Simulation summary

the HfSSe/HfS2 heterobilayer (HfSSe on top, ordered S-Hf-Se from the bottom) under interlayer sliding from AbC AcB to AbC BaC stacking (sites labeled bottom to top, uppercase for anions and lowercase for cations, strained to the same lattice parameter) was studied in r²SCAN+rVV10 (remark: not checked against measurements), where its lattice const. equals 3.656 Å, its equi-biaxial in-plane strain ε_∥ in HfS2 equals 0.80 %, its biaxial strain of the HfSSe (S-Hf-Se from the bottom) layer equals -0.83 %, its absolute vacuum-level offset across a lone HfSSe layer on this lattice equals 0.040 V, its change in electrostatic potential difference across the slab (vacuum above minus vacuum below) equals -48.9 mV and its magnitude of ΔP_2D/2 on switching (out-of-plane dipole per unit area) equals 0.216 pC/m.

Within r²SCAN, an N vacancy with added H near the interface of SiO2 on the polar faces of GaN (5.9 Å inside GaN from interface 2, SiO2/GaN on the (000-1) N face) (remark: one site in one model; a metastable level in HSE06; the passivant doesn't stay bonded at the defect; the same calculation in HSE06 missed its lab check) is found to have a +2/+1 CTL relative to the GaN VBM of 1.87 eV.

A substitutional Sn impurity adjacent to a Cr interstitial (Sn_Si–Cr_i) in Si (charge +1, spin 5/2, about C2v symmetry, nucleus: Si with 4 Si at 2.35 to 2.42 Å and 1 Cr at 2.74 Å, 2.74 Å from the atom with the most spin) was studied in PBEsol on HSE06 geometries (remark: the isotropic part lacks core polarization), where its isotropic part of the ²⁹Si hyperfine tensor equals 2.06 MHz and its b(²⁹Si) (A∥ = a + 2b) equals -1.65 MHz.

The 16 O atoms (those within 4 Å of the defect) at an O vacancy with one H 2.7 Å away (charge -1; as H on metal; the missing O was bonded to 4 In; the metals nearest to the vacant site are In at 1.9 Å, In at 2.3 Å, In at 2.6 Å, In at 2.7 Å and In at 2.8 Å) in amorphous 3:1:1 indium-gallium-zinc oxide was studied in r²SCAN (remark: not checked against measurements; a learned potential made the glass; it may ionize in a larger cell; metals trap two of the electrons, and in HSE06 such forms are almost never as stable as charge +1; without the cell's charged background, about 0.2 eV higher per unit of positive charge), where its average defect-induced change in the initial-state O 1s binding energy of the same atoms equals -0.08 eV.

Within r²SCAN+rVV10, the band of the antisymmetric deformation of CH3 bonded to N (mixed with the antisymmetric deformation of CH3 bonded to C; scissor of CH2 bonded to C and N; 5 modes per cell) at the reacting site before the step N-Hf(NH2)(NEtMe)2* + NH3 → N-Hf(NH2)2(NEtMe)* + HNEtMe (earlier: Hf(NEtMe)4 binds at N-H and loses NEtMe as HNEtMe, then NH3 replaces the grafted group's NEtMe with NH2, releasing HNEtMe) on β-Si3N4(0001) surface terminated with 6.0 NH2 and 6.0 NH per nm² (supercell cross-section 1.5 nm²) (remark: not checked against measurements) is found to have an integrated IR absorption intensity per cell, polarised along the surface normal of 2.9 km/mol.

Within r²SCAN+rVV10, the TiN/o-Hf0.5Zr0.5O2/TiN stack in short circuit ((001)-oriented Pca2_1 film, Ti-terminated (111) electrodes) (8 cation planes thick, ordered alloy, rock-salt TiN strained to fit the film, abrupt single-domain model, polarization counted from cubic fluorite, with Pt in place of the metal of the electrode's first plane at its top interface, polarized toward the top interface, planes counted from the interface that the polarization points away from) (remark: not checked against measurements; an electrode reconstructed) is found to have a layer-resolved density of states at E_F for cation layer 1 of 0.19 per eV per cation, a layer-resolved density of states at E_F for cation layer 2 of 0.0069 per eV per cation, a layer-resolved density of states at E_F for cation layer 3 of 0.00058 per eV per cation, a layer-resolved density of states at E_F for cation layer 4 of 4.8e-05 per eV per cation, a layer-resolved density of states at E_F for cation layer 5 of 8.3e-06 per eV per cation and a layer-resolved density of states at E_F for cation layer 6 of 7.1e-05 per eV per cation.

GaP (F-43m) with Mg on 6.25% of the Ga sites (1.5×10²¹ cm⁻³) (periodic array of neutral dopants, at the undoped r2SCAN lattice, no spin-orbit coupling) was studied in LAK on r²SCAN geometries (remark: the same calculation in HSE06 missed its lab check), where its calculated energy gap change due to doping, between the band edges of host character equals 0.013 eV.

Within optB88-vdW//rev-vdW-DF2, RhF6 on Si-terminated MnP-type RhSi(011) (cell axes b < a < c) pre-covered with 20.2 Rh/nm² (cell cross-section 1.58 nm^2) (remark: the same calculation in rev-vdW-DF2 missed its lab check on clean surfaces; an adsorbed state may be short-lived; it may split as it lands) is found to have a change in adsorption energy relative to the clean surface (positive = weaker binding) of 0.81 eV.

the gas-phase protolysis Rh(CH2CHCH2)(CO)2 + CH3C(O)OH → Rh(CH3C(O)O)(CO)2 + CH3CHCH2 was studied in ωB97M-V//ωB97X-D3(BJ) (remark: this method missed its lab check on transition metals' reaction enthalpies), where its enthalpy change of the reaction at 298 K equals -11.3 kJ/mol, its ΔG of reaction at 100 °C and 1 bar equals -11.4 kJ/mol, its ΔG of reaction at 200 °C and 1 bar equals -11.2 kJ/mol, its ΔG of reaction at 300 °C and 1 bar equals -10.9 kJ/mol and its ΔG of reaction at 400 °C and 1 bar equals -10.6 kJ/mol.

One impact of a neutral 25 eV Ar atom on uncovered Al(111) substrate (incident perpendicular to a 0 K slab, targeted 0.1 Å from the uppermost Al atom, undeflected path passing 0.10 Å from a top Al atom and 1.54 Å from one 2.5 Å below the top, depths positive below and negative above the uppermost host atom) was studied in r²SCAN molecular dynamics (remark: one trajectory, not a mean), where its distance from the projectile to the nearest atom at 68.5 fs equals 2.98 Å, its distance from the projectile to the nearest atom at 111.9 fs equals 3.28 Å, its distance from the projectile to the nearest atom at 154.7 fs equals 3.45 Å, its distance from the projectile to the nearest atom at 197.6 fs equals 3.42 Å, its distance from the projectile to the nearest atom at 256 fs equals 3.85 Å and its distance from the projectile to the nearest atom at 283.3 fs equals 4.10 Å.

W migration by the interstitial mechanism in Ta4N5 (I4/m) was studied in r²SCAN, where its Bader atomic charge of tungsten in the transition-state configuration equals 1.44 e, its local magnetic moment on W in the transition state equals 0 μ_B, its saddle-point relaxation volume equals 16.0 Å3, its minimum W-N distance at the transition state equals 2.11 Å and its minimum W-Ta distance at the transition state equals 2.72 Å.

A Pt interstitial (Pt_i) in cubic Y2O3 (at the lowest point of the migration energy curve) was studied in r²SCAN (remark: a rival form or path lies close; not checked against measurements), where its lowest principal value of the elastic dipole tensor for q = +2, E_F = E_VBM (positive = expansive) equals 3.6 eV, its elastic dipole tensor, middle principal component, q = +2, E_F at VBM, positive if the defect expands the lattice equals 9.4 eV and its largest principal value of the elastic dipole tensor in charge state +2 with the Fermi level at the VBM (positive for lattice expansion) equals 25.6 eV.

a ferromagnetic Ni(100) slab with one H-for-Ni substitution 3.4 Å below the surface (H displaced to one side of the vacant site, energy includes forming the vacancy) was studied in RPBE on rescaled rev-vdW-DF2 geometries (remark: the same calculation in rev-vdW-DF2 missed its lab check on pure metals), where its substitutional energy of H in place of Ni (H from ½ H2 gas, Ni to FM bulk Ni) equals 1.42 eV and its E_seg (vs. equivalent site 5.2 Å deep, negative when this site is preferred) equals 0.06 eV.

Within PBE0-D3(BJ)//ωB97X-D3(BJ), the gas-phase dissociative ionization e⁻ + ZrF(NMe2) → ZrF + NMe2⁺ (rearranged) + 2 e⁻ (remark: not checked against measurements; a ground state's spin is unsure) is found to have a thermochemical threshold E_th(0 K) of 9.88 eV.

A N atom occupying an O lattice site adjacent to a Ti atom occupying a Hf lattice site (NO–TiHf) in monoclinic HfO2 (P21/c, No. 14) (charge 0, spin 1/2, on the O site with 3 Hf at a mean 2.08 Å, about C1 symmetry, nucleus: O with 3 Hf at 2.13 to 2.22 Å and 1 Ti at 2.29 Å, 2.89 Å from the atom with the most spin) was studied in PBEsol on HSE06 geometries (remark: this charge is never the stable one), where its a_iso(¹⁷O) equals -6.25 MHz, its electron–nuclear dipolar coupling constant T for ¹⁷O (A∥ = A_iso + 2T) equals -3.57 MHz, its nuclear quadrupole coupling constant of ¹⁷O equals -1.35 MHz and its Voronoi spin population of the atom equals 0.023 electrons.

The band of the Mo-O stretch of O bonded to Mo (one mode per cell) at the reacting site after the step MoO2Cl* → MoO2* + Cl* (earlier: MoO2Cl2 dissociates at its bond to Cl) on bare Ir(111) (1.0 nm² cell) was studied in r²SCAN+rVV10 (remark: such values missed their lab check in r2SCAN+rVV10; the product may have lower forms), where its harm. freq. equals 978 cm-1.